First-principles data

Ho3Pd4Si4 (#71) by DFT (PBE) -> ρ_calc 8.75 g/cc, E_compound − E_competing phases 25 meV atom⁻¹, density of states at the Fermi level 0.66 per eV per atom
K3OI (#194) by DFT (PBE) -> net magnetic moment μ 0.0 μB/atom
LiCuMnS2 (#11) by r2SCAN meta-GGA -> formation energy per atom -0.9 eV per atom
BeGeF4 (#11) by HSE06+D3 -> formation energy per atom -2.7 eV per atom
NaLiEu2F6 (R-3) by r2SCAN+rVV10 -> ρ_calc 5.89 g/cc, E_compound − E_competing phases 77 meV atom⁻¹, E_coh per atom 4.93 eV per atom
GdClF2 (#63) by r2SCAN meta-GGA -> formation energy per atom -3.8 eV per atom
Na4LiAu3O4 (#31) by r2SCAN meta-GGA -> net magnetic moment μ 0.0 μB/atom
KI7O18 (#143) by r2SCAN+rVV10 -> cell volume per atom 15 Å³ per atom
PtCrO4 (#10) by r2SCAN meta-GGA -> net magnetic moment μ 0.3 μB/atom
Na2Ir4CdGe3 (#99) by r2SCAN meta-GGA -> cell volume per atom 18 Å³ per atom
Cd3SbI3 (#38) by r2SCAN+rVV10 -> net magnetic moment μ 0.0 μB/atom
Sr2FeAlO5 (#46) by r2SCAN+U -> cell volume per atom 13 Å³ per atom
Na2ZrO3 (#12) by r2SCAN+rVV10 -> ρ_calc 4.18 g/cc, E_compound − E_competing phases -173 meV atom⁻¹, E_coh per atom 5.65 eV per atom; vs measured: Na2ZrO3 (hexagonal): density 4 g/cm³
BaCu3S3 (#223) by r2SCAN meta-GGA -> ρ_calc 5.21 g/cc, E_compound − E_competing phases -23 meV atom⁻¹, E_coh per atom 4.14 eV per atom, density of states at the Fermi level 0.29 per eV per atom
Ti5CuAs3 (#193) by DFT (PBE) -> cell volume per atom 15 Å³ per atom
LaCo2As2 (#139) by r2SCAN meta-GGA -> ρ_calc 7.82 g/cc, E_compound − E_competing phases 59 meV atom⁻¹, E_coh per atom 4.58 eV per atom, density of states at the Fermi level 0.52 per eV per atom